Q: What does WC give for CsAg$_{3}$Br$_{4}$ [Pm$\bar{3}$m] (remark: doubtful: it includes the strain energy of another functional's geometry)?
A: The energy of mixing from AgBr and CsBr in the Fm-3m structure is 276.8 meV/atom.